## V_O with 2 N substituting for 2 adjacent O, near the amorphous Al2O3/amorphous InGaZnO4 interface, a-Al2O3 side of interface 1, d = 5.1 Å
HSE06 results
remark: one site in one model; this method missed its lab check
isotropic 14N hyperfine splitting constant of the atom bearing the most spin density, in the +4 charge state: 20.3 MHz

## O vacancy with added NH near the interface of amorphous SiO2 on amorphous InGaZnO4, a-InGaZnO4 side of interface 1, d = 0.8 Å
HSE06 results
remark: one site in one model; this method missed its lab check
isotropic 14N hyperfine splitting constant of the atom bearing the most spin density, in the +1 charge state: 31.7 MHz

## O vacancy with added N near the amorphous HfO2/amorphous InGaZn4O7 interface, a-InGaZn4O7 side of interface 1, d = 1.8 Å
HSE06 results
remark: one site in one model; this method missed its lab check
isotropic 14N hyperfine splitting constant of the atom bearing the most spin density, in the +4 charge state: 41.6 MHz

## O vacancy with added NH near the interface of amorphous HfO2 on amorphous In2O3, a-HfO2 side of interface 1, d = 2.0 Å
HSE06 results
remark: one site in one model; the passivant doesn't stay bonded at the defect; this method missed its lab check
isotropic 14N hyperfine splitting constant of the atom bearing the most spin density, in the +1 charge state: 23.1 MHz